First-principles data

Ga3AlO6 (#146), +1.5% uniaxial strain along [0001], other dimensions held by PBEsol (remark: without LO-TO splitting) -> highest phonon wavenumber at q = 0 (without LO–TO splitting) 671 1/cm